First-principles data

We ran PBEsol+DMFT at 600 K, paramagnetic on TiBr2Cl [Cmcm, #63] (double counting: following, kelvin: 600) and found that its gap in the paramagnetic DMFT spectral function is 0.0 eV, its largest long-lived local moment along one axis in paramagnetic DMFT is 1.0 μB and its maximum DMFT instantaneous local moment √⟨m_z²⟩ is 1.42 μB.
We ran r2SCAN meta-GGA on LaIrSbO [P4/nmm, #129] and found that its average volume per atom is 20.1 Å³/atom.
When NiPtAl3 [P-3m1, #164] is calculated with r2SCAN meta-GGA, the mass density is 7.52 g/cc, the energy relative to competing phases is 5 meV/atom and the crystal binding energy relative to isolated atoms is 5.08 eV atom⁻¹.
When orthorhombic lanthanum yttrium oxide [Pnma, #62] is calculated with DFT (PBE), the average volume per atom is 15.5 Å³/atom.